Compound  System  Theory  Average effective coordination number of Al  Average bond distance of Al to its bonded neighbors [Å]  Average effective coordination number of B  Average bond distance of B to its bonded neighbors [Å]  Average effective coordination number of N  Average bond distance of N to its bonded neighbors [Å]
layered hexagonal (held flat) AlN with B on 16.7% of the cation sites  clamped to the wurtzite phase's (0001) plane at -1% biaxial strain, one quasi-random Al40B8N48 cell  r2SCAN+rVV10  3.5  1.815  2.9  1.480  2.8  1.699